Calculated properties

We ran ωB97M-V//ωB97X-D3(BJ) on the reaction Mo(PF3)(g) → Mo(g) + PF3(g) (remark: not checked against measurements; a ground state's spin is unsure) and found that its 0 K bond dissociation energy is 0.04 eV.
When the gas-phase dissociation AuBr3 → AuBr2 + Br is calculated with ωB97M-V//ωB97X-D3(BJ) (remark: not checked against measurements; includes a large, rough spin-orbit shift), the 0 K bond dissociation energy is 0.84 eV.
We ran CCSD(T)//ωB97X-D3(BJ) on the gas-phase dissociation Zr(NH2)(NMe2) → Zr(NH2) + NMe2 (remark: not checked against measurements; a ground state's spin is unsure) and found that its 0 K bond dissociation energy is 3.80 eV.
We ran r²SCAN-D4//ωB97X-D3(BJ) on the gas-phase bond fission of TaHCl3 yielding TaCl3 + H (remark: not checked against measurements; a ground state's spin is unsure) and found that its 0 K bond dissociation energy is 2.81 eV.
We ran PBE0-D3(BJ)//ωB97X-D3(BJ) on the gas-phase dissociation As(SiMe3)Cl2 → As(SiMe3)Cl + Cl (remark: not checked against measurements) and found that its 0 K bond dissociation energy is 3.25 eV.
When the gas-phase bond fission of MoO2Br yielding MoOBr + O is calculated with B2GP-PLYP-D3(BJ)//ωB97X-D3(BJ) (remark: not checked against measurements), the 0 K bond dissociation energy is 6.50 eV.
When the gas-phase dissociation BCl(OiPr) → BCl + OiPr is calculated with ωB97M-V//ωB97X-D3(BJ) (remark: not checked against measurements), the 0 K bond dissociation energy is 4.10 eV.
We ran ωB97M-V//ωB97X-D3(BJ) on bond scission in a free AsCl2(NCO) molecule to form AsCl2 and NCO (remark: not checked against measurements) and found that its 0 K bond dissociation energy is 3.22 eV.